Simulation summary

Within HSE06+D3(BJ), ordered Hf₀.₅Zr₀.₅S₂ (space group Cm) (remark: doubtful: it includes the strain energy of another functional's geometry) is found to have a mixing enthalpy with respect to P63mc ZrS₂ and P63mc HfS₂ of 0.827 meV atom⁻¹.